compound & symmetry & case & method & remark & result \\
\hline
Ti & P63/mmc & free-standing (0001) slab, 3.01 nm thick,, 13-layer slab at 300 K, current in the [11-20] direction & PBEsol on rescaled r²SCAN geometries & not checked against measurements; functionals differ widely on its moments & ballistic conductance per unit width at E − E_F = -0.2 eV 25.9 G₀/nm; ballistic conductance per unit width at E − E_F = -0.1 eV 27.6 G₀/nm; ballistic conductance per unit width at E − E_F = +0.1 eV 32.9 G₀/nm; ballistic conductance per unit width at E − E_F = +0.2 eV 40.7 G₀/nm \\
Co & P63/mmc & free-standing (10-10) slab, 2.98 nm thick,, 28 atomic planes, top and bottom Co-terminated and truncated 0.71 Å above the next plane, [1-210] transport at 300 K & DFT (PBEsol) & not checked against measurements; a lower magnetic state may have been missed & width-normalized ballistic conductance 42.6 G₀/nm; ballistic Landauer conductance per cross-sectional area G/A 1.11 ×10¹⁵ S/m²; ballistic conductance per unit area relative to bulk 0.994; electrical conductivity normalized to the bulk value for the same constant relaxation time 0.979; relative contribution of the majority spin channel to the total ballistic conductance 45 % \\
ZrSi2 & Cmcm & free-standing (001) slab, 1.83 nm thick,, 10-layer slab at 300 K, current in the [100] direction & RPBE on rescaled r²SCAN geometries & not checked against measurements & ballistic conductance per unit width at E − E_F = -0.2 eV 8.02 G₀/nm; ballistic conductance per unit width at E − E_F = -0.1 eV 7.24 G₀/nm; ballistic conductance per unit width at E − E_F = +0.1 eV 4.63 G₀/nm; ballistic conductance per unit width at E − E_F = +0.2 eV 3.54 G₀/nm \\
TaC & Fm-3m & free-standing (100) slab, 1.12 nm thick,, 5-layer slab at 300 K, current in the [011] direction & PBEsol on rescaled r²SCAN geometries & not checked against measurements & width-normalized ballistic conductance 14.9 G₀/nm; ballistic Landauer conductance per cross-sectional area G/A 1.04 ×10¹⁵ S/m²; ballistic conductance per unit area relative to bulk 0.961; electrical conductivity normalized to the bulk value for the same constant relaxation time 0.824 \\
NbAs & I41md & free-standing (112) slab, 0.68 nm thick,, [1-10] transport at 300 K, asymmetrically terminated film of 6 atomic planes, Nb-terminated top side decorated with ordered O adatoms at an areal density of 3.2 nm⁻² & r2SCAN meta-GGA & not checked against measurements; magnetic here, unlike the bulk, perhaps spuriously; functionals differ widely on its moments; very sensitive to the Fermi level & ballistic conductance per unit width at E − E_F = -0.2 eV 1.17 G₀/nm; ballistic conductance per unit width at E − E_F = -0.1 eV 0.985 G₀/nm; ballistic conductance per unit width at E − E_F = +0.1 eV 0.895 G₀/nm; ballistic conductance per unit width at E − E_F = +0.2 eV 2.15 G₀/nm \\
Ru2Al3 & I4/mmm & free-standing 1.09 nm thick (110) film, 5 atomic layers, 300 K, current along [1-10] & PBEsol + non-self-consistent spin-orbit coupling on rescaled r²SCAN geometries & not checked against measurements & ballistic conductance per unit width at E − E_F = -0.2 eV 7.35 G₀/nm; ballistic conductance per unit width at E − E_F = -0.1 eV 6.00 G₀/nm; ballistic conductance per unit width at E − E_F = +0.1 eV 5.61 G₀/nm; ballistic conductance per unit width at E − E_F = +0.2 eV 4.82 G₀/nm \\
Al3Os2 & I4/mmm & free-standing (110) slab, 0.66 nm thick,, 3-layer slab at 300 K, current in the [1-1-1] direction & PBEsol + non-self-consistent spin-orbit coupling on rescaled r²SCAN geometries & not checked against measurements & ballistic conductance per unit width at E − E_F = -0.2 eV 3.70 G₀/nm; ballistic conductance per unit width at E − E_F = -0.1 eV 4.74 G₀/nm; ballistic conductance per unit width at E − E_F = +0.1 eV 3.57 G₀/nm; ballistic conductance per unit width at E − E_F = +0.2 eV 3.12 G₀/nm \\
Rh & Fm-3m & free-standing (111) slab, 3.08 nm thick,, 14 layers of atoms, upper face decorated with ordered oxygen adatoms (8 nm⁻²), J ∥ [10-1], T = 300 K & RPBE on rescaled r²SCAN geometries & not checked against measurements & ballistic conductance per unit width at E − E_F = -0.2 eV 63.4 G₀/nm; ballistic conductance per unit width at E − E_F = -0.1 eV 63.0 G₀/nm; ballistic conductance per unit width at E − E_F = +0.1 eV 58.7 G₀/nm; ballistic conductance per unit width at E − E_F = +0.2 eV 58.8 G₀/nm \\
Al3Hf & I4/mmm & free-standing 0.47 nm thick (112) film, D022 structure, 2 atomic layers, 300 K, current along [1-10] & PBEsol + non-self-consistent spin-orbit coupling on rescaled r²SCAN geometries & not checked against measurements & ballistic conductance per unit width at E − E_F = -0.2 eV 3.05 G₀/nm; ballistic conductance per unit width at E − E_F = -0.1 eV 2.68 G₀/nm; ballistic conductance per unit width at E − E_F = +0.1 eV 2.46 G₀/nm; ballistic conductance per unit width at E − E_F = +0.2 eV 2.57 G₀/nm \\